Fe2Co4AlGa in P4/nmm, 2 + 2 superlattice; MACE-MPA-0 (machine-learned potential); B0: 214 GPa
Co4HfZn in F-43m, cubic; SevenNet-l3i5 (machine-learned potential); B0: 182 GPa
CaCuLaSe3 in P21/m, monoclinic; PET-OMat-S (machine-learned potential); B0: 45 GPa
FeMgPt2 in Pmmm, orthorhombic; PET-OMat-S (machine-learned potential); B0: 163 GPa